Computed values

| crystal | space group | case | theory | remark | result |
|---|---|---|---|---|---|
| HfCpCl3 adsorbed on Hf/N-terminated HfN(100) | - | - | RPBE//rev-vdW-DF2 | the same calculation in rev-vdW-DF2 missed its lab check | E_ads (negative if bound) -1.44 eV; ΔEf [Hf(s), CH4(g), HCl(g), H2(g) reference] -0.18 eV |
| gas-phase dissociative ionization e⁻ + SiMe3(SMe) → SiMe3 + SMe⁺ (rearranged) + 2 e⁻ | - | - | B2GP-PLYP-D3(BJ)//ωB97X-D3(BJ) | not checked against measurements | thermochemical threshold Eth(0 K) 11.71 eV |
| bare RuAl(110) surface | - | ordered monolayer of the thiol C12H26S (R-SH → RS* + ½ H2, R = dodecyl) | BEEF-vdW on rev-vdW-DF2 geometries | this kind of calculation missed its lab check; r2SCAN+rVV10's magnetism here may be an artefact | most stable coverage by energy per molecule (among 3.19, 3.99 and 5.32) 3.99 molecules/nm² |
| amorphous In-Ga-Zn-O (In:Ga:Zn = 1:4:1) | - | O atom (bonded to 3 Ga; 2.85 Å from the defect) at an O vacancy (charge +2; the missing O was bonded to 3 Ga; nearest metals Ga at 2.4 Å, Ga at 2.8 Å, Ga at 2.9 Å, Ga at 3.2 Å and Ga at 3.3 Å) | r²SCAN | such values missed their lab check; a learned potential made the glass; includes a lasting rearrangement of the glass | ¹⁷O quadrupole coupling constant (C_Q) 4.76 MHz; asymmetry parameter of the nuclear quadrupole interaction 0.38 |
| amorphous In-Ga-Zn-O (In:Ga:Zn = 3:2:1) | - | O atom (bonded to 3 In and 1 Ga; 3.18 Å from the defect) at an O vacancy (charge 0; the missing O was bonded to 1 In, 1 Ga and 2 Zn; nearest metals In at 1.7 Å, Zn at 1.9 Å, Zn at 2.2 Å, Ga at 2.6 Å and In at 3.6 Å) | HSE06 on r2SCAN geometries | such values missed their lab check; a learned potential made the glass; includes a lasting rearrangement of the glass | ¹⁷O quadrupole coupling constant (C_Q) 3.16 MHz |
| hydroxylated monoclinic HfO2 (001) with a bridging OH coverage of 7.6 per nm² | - | ordered monolayer of the silanetriol C8H20O3Si (O-H* + R-Si(OH)3 → O-Si(OH)2R* + H2O, R = octyl), 3.79 molecules per nm², 1 per cell | rev-vdW-DF2 | this kind of calculation missed its lab check; such tilts were far too large; the silanes aren't cross-linked | tilt angle of the tails relative to the surface normal 49 degrees |
| elementary step *N2H4 → 2 *NH2 on Ru(0001) in the presence of 2.9 preadsorbed CH2CHCH2 species per nm² | - | 1.02 nm² cell | harmonic transition-state theory on optB88-vdW//rev-vdW-DF2 | the same calculation in rev-vdW-DF2 missed its lab check on clean surfaces' barriers; any barrier to entering the layer is left out | common logarithm of the reaction probability per surface collision from the gas phase at 300 °C, layer blocking not included 0.0 |
| non-crystalline SiO2 bearing 4.1 fluorine atoms per nm² | - | etch step (*O)2SiF2 + HF(g) + HF(g) → (*O)SiF3 + *OH + HF(g) (HF breaking the Si-O back bond, with a second HF as the proton's relay; once the site has reacted with 1 HF), at the Si that starts bonded to F at 1.56, F at 1.57, O at 1.60 and O at 1.60 Å, whose 1.60 Å bond breaks, 1.45 nm² cell | rev-vdW-DF2//r2SCAN+rVV10 | not checked against measurements; one patch of a glass that a learned potential made; one site of one small amorphous model; the surface is metastable, as it has a lower form | simultaneous adsorption energy of both reactant molecules (below zero when bound) -0.79 eV; reaction energy from separated reactants to separated products -0.63 eV; energy of the adsorbed products relative to the separated reactants -1.01 eV; desorption energy of the gas-phase product 0.38 eV |
| amorphous indium zinc oxide with an atomic In:Zn ratio of 2:1 | - | In atom (bonded to 5 O; 3.81 Å from the defect) at an O vacancy (charge 0; the missing O was bonded to 3 In and 1 Zn; nearest metals In at 1.7 Å, In at 2.2 Å, Zn at 2.3 Å, In at 2.7 Å and Zn at 3.4 Å) | r²SCAN | such values missed their lab check, which had only other elements; a learned potential made the glass; it may ionize in a larger cell | quadrupole coupling constant C_Q of ¹¹⁵In -137 MHz; asymmetry parameter of the nuclear quadrupole interaction 0.80 |
| gas-phase ligand-exchange reaction HfH2Cl2 + AlH3 → HfH3Cl + AlH2Cl | - | - | collision-limit rate theory on PBE0-D3(BJ)//ωB97X-D3(BJ) | not checked against measurements; no saddle was found, and the real rate may be far lower; the pair may be trapped as a complex | upper limit to log₁₀ k at 100 °C (high-pressure limit, k in cm³ molecule⁻¹ s⁻¹) -16.9; upper limit to log₁₀ k at 200 °C (high-pressure limit, k in cm³ molecule⁻¹ s⁻¹) -15.2; upper limit to log₁₀ k at 300 °C (high-pressure limit, k in cm³ molecule⁻¹ s⁻¹) -14.0; upper limit to log₁₀ k at 400 °C (high-pressure limit, k in cm³ molecule⁻¹ s⁻¹) -13.2 |
| anatase TiO2 (I41/amd) with Sb/(Sb+Ti) = 3.12% (9.1×10²⁰ cm⁻³) | - | periodic array of neutral dopants, at the undoped r2SCAN lattice, no spin-orbit coupling | LAK on r2SCAN geometries | not checked against measurements | scattering potential of the dopant for conduction electrons (product of cell volume and r.m.s. matrix element, wave vector change 0.66 Å⁻¹, 0.12 eV from the band edge) 37 eV Å³ |
| otherwise H-covered Si(001)-2×1 | - | band of the umbrella of SiH3 bonded to Si (one mode per cell) at the reacting site after the step SiH3Cl(g) → SiH3* + Cl* (at the two atoms of one dimer (bare Si and bare Si)), 2.4 nm² cell | GGA-PBEsol | not checked against measurements; the product may have lower forms | surface-normal component of the infrared intensity per cell 99 km/mol |
| monoclinic Ga2O3 | - | F_O-Be_Ga complex, charge 0, on the Ga site with 4 O at 1.84 to 1.87 Å and the O site with 3 Ga at 1.84 to 1.94 Å | r²SCAN | such values missed their lab check, which had only other elements | ΔEB(Ga 2p) relative to the perfect crystal (initial state, mean of 2 atoms 2.8 Å from the defect centre) 0.25 eV; ΔEB(Ga 2p) relative to the perfect crystal (initial state, mean of 2 atoms 3.0 Å from the defect centre) -0.08 eV |
| Rh | No. 225 | free-standing 1.14 nm thick (100) film, 6 atomic layers, with 6.9 Cl atoms/nm² adsorbed in an ordered layer on the top face | r²SCAN | not checked against measurements; magnetic here, unlike the bulk, perhaps spuriously | adsorption energy per Cl atom relative to ½ Cl2 (negative = bound, no ZPE) -2.24 eV |
| bare NiAl(110) following nitrogen adsorption, 17.3 × 10¹⁴ cm⁻² N added | - | 0.92 nm² cell | r2SCAN+rVV10 | a rebuilt layer, which a real surface needn't reach; from a provisional projection; r2SCAN+rVV10's magnetism here may be an artefact | mean ICOHP in the starting surface of the nickel–aluminum back bonds that remain intact, surface Ni subsequently bonded to 1 added N -1.30 eV |
| near-interfacial C_i defect in the SiO2-on-4H-SiC(1-100) structure | - | 0.9 Å into the 4H-SiC from interface 1, bonded to 3 C at charge +2, bonded to 3 C + 1 Si at charge -2 | HSE06 | one site in one model; includes a wider rearrangement of the stack; the defect moves or rebonds away from this site; this method missed its lab check | vertical +2-to-+1 level measured from the valence band maximum of 4H-SiC 1.34 eV; energy gained by relaxing the defect in charge state +1 from the geometry of charge state +2 0.80 eV; ΔQ (+2/+1) 2.7 amu^½ Å |
| rearranged form of bare C54-TiSi2(001), after adsorbing 23.0 F per nm² | - | reaction 1/2 F2(g) → F(surface), 1.57 nm² cell | RPBE//r2SCAN+rVV10 | not checked against measurements; a rebuilt layer, which a real surface needn't reach; r2SCAN+rVV10's magnetism here may be an artefact | average reaction energy from zero to this coverage -3.72 eV; ΔEr averaged over the coverage interval starting at 15.3 nm⁻² and ending at this coverage -3.58 eV |
| amorphous In-Ga-Zn-O (In:Ga:Zn = 1:3:2) | - | O atom (bonded to 2 Ga and 2 Zn; to 1 In, 2 Ga and 1 Zn without the defect; 2.90 Å from the defect) at interstitial H (charge -1; as a hydroxyl; nearest metals Ga at 2.3 Å, Zn at 2.5 Å, Zn at 3.0 Å, In at 3.2 Å and Zn at 3.4 Å) | r²SCAN | such values missed their lab check; a learned potential made the glass; metals trap two of the electrons, and in HSE06 such forms are almost never as stable as charge +1 | ¹⁷O quadrupole coupling constant (C_Q) -3.30 MHz; asymmetry parameter of the nuclear quadrupole interaction 0.88 |
| polar orthorhombic (Pca21) ZrO2 with Gd on 12.5% of the cation sites and compensating vacancies on 3.12% of the O sites | - | (001) film at +2% biaxial strain, one quasi-random Zr28Gd4O62 cell, single domain, axis 1 the long one and 3 along the polarization as counted from fluorite | r2SCAN+rVV10 | not checked against measurements; a more distorted form of the stress-free polar phase is lower | elastic stiffness constant C11 263 GPa; elastic stiffness constant C22 328 GPa; elastic stiffness constant C33 332 GPa; elastic stiffness constant C23 112 GPa; elastic stiffness constant C13 88 GPa; elastic stiffness constant C12 87 GPa |
| GaF3 (01-12) facet at its site of sixfold coordination | - | reaction Ga(HCOO)2* + F* + HCOOH(g) → Ga(HCOO)3* + HF(g) at a top Ga atom (originally bonded to 6 F), 2.01 nm² cell | rev-vdW-DF2//r2SCAN+rVV10 | not checked against measurements; a state may be metastable | ΔE_uptake of the ligand 0.09 eV |
| amorphous indium gallium oxide with an atomic In:Ga ratio of 1:2 | - | O atom (bonded to 1 In and 3 Ga; to 1 In and 2 Ga without the defect; 2.77 Å from the defect) at interstitial H (charge -1; as a hydroxyl; nearest metals Ga at 2.4 Å, Ga at 2.6 Å, In at 2.6 Å, Ga at 2.7 Å and In at 3.0 Å) | HSE06 on r2SCAN geometries | such values missed their lab check; a learned potential made the glass; metals trap two of the electrons, and in HSE06 such forms are almost never as stable as charge +1 | ¹⁷O quadrupole coupling constant (C_Q) -4.24 MHz |
| Si dangling bond back-bonded to three Si atoms near the HfO2/Si(001) interface | - | 0.6 Å into the Si from interface 1, the upper (001) face of Si against HfO2, total charge 0, reaction: Si• + NH3 → Si-NH2 + H | r²SCAN | one path at one site in one model; the bonds that change differ from those named; the released atom ends up bonded, not free; the products have a lower arrangement; not checked against measurements | final-state energy relative to the isolated neutral dangling bond and gas-phase NH3 0.58 eV |
| monolayer of MoS2 | - | one impact of a neutral 25 eV Ne atom, incident along the normal, aimed at a point 0.1 Å from the highest Mo atom, on a line that passes 1.77 Å from S at the top and 1.80 Å from S at the top, slab at 0 K | r2SCAN molecular dynamics | not checked against measurements; a longer run might end differently; one trajectory, not a mean | number of slab bonds that remain broken 0.00 |
| dimerized Ge(100) (2×1) fully covered by OH/H pairs, one per dimer, with the OH groups in line along one side of the row | - | C atom (in C5H2F6O2; bonded to 3 F and C; one of 2 alike) of reacted hexafluoroacetylacetone (enol) (turned into C5H3F6O3 (with OH from the slab, on Ge)), coverage 0.78 per nm² | PBEsol ΔSCF on r2SCAN+rVV10 geometries | its lab check passed, but had no case like this; other products may be lower | C 1s BE (vs. E_vac of the adsorbate-free surface, one-point calibration to experiment) 296.49 eV |